Simulation summary

Calculations on rhombohedral Sc2BiSb (space group R-3m) with r²SCAN yield a bulk modulus B_0 of 67 GPa.
Calculations on orthorhombic Ti5Si4 (space group Pnma) with r2SCAN, harmonic yield a highest r2SCAN phonon frequency of 497 1/cm, a r2SCAN minimum phonon frequency ω_min over cell-doubling modes (< 0 if imaginary) of 57 1/cm, an ω_upper/ω_lower of the lowest phonon gap (r2SCAN, 1 if none) of 1.03 and a harmonic vibrational heat capacity per unit volume at 298 K calculated with r2SCAN of 2.34 MJ/(m³·K).
Calculations on tetragonal Ti3TcO (space group P4/mmm) with r²SCAN yield a calculated VBM–CBM gap of 0.00 eV.
Calculations on the cubic MnAuSn (331) surface (space group F-43m) with r²SCAN yield a specific surface energy of 1.01 J/m2.
With r2SCAN+rVV10, we obtain for hexagonal CrMo7Te16 (space group P-6m2) (remark: the magnetic order is undecided) a maximum local magnetic moment of 2.37 μ_B, a volume magnetization μ_0M of 0.00 T and an energy by which FM order is favored over the best competing order of 0.0 meV per magnetic atom.
Calculations on monoclinic NaNO (space group P2_1/c) with HSE06 yield a calculated VBM–CBM gap of 4.88 eV.
Calculations on hexagonal PdGaO2 (space group P6_3/mmc) with r²SCAN yield a shear elastic modulus of 80 GPa and a Young's modulus of elasticity of 210 GPa.
With HSE06, we obtain for rhombohedral Cu5Ga2Al3O10 (space group R-3m) a calculated direct band gap of 3.91 eV and a calculated E_g (with SOC) of 2.93 eV.
Calculations on tetragonal Rb2MgSnTe4 (space group I-42m) with r2SCAN+rVV10 yield a volume per atom of 35.7 A^3/atom.
Calculations on monoclinic Ca16Zr6TiSn9N32 (space group C2/m) (carriers: electrons) with HSE06 yield a minimum vertical separation between the two lowest conduction bands near the CBM (HSE06, up to 5 eV) of 0.00 eV.
Calculations on monoclinic Lu2Mo4O15 (space group P2_1/c) with strained cells' stresses (r2SCAN) yield an input longitudinal modulus for the AMSET calculation of 93 GPa.
With r2SCAN+rVV10, we obtain for the (110) surface of ScSbTe (space group P4/nmm) a specific surface energy of 0.63 J/m2.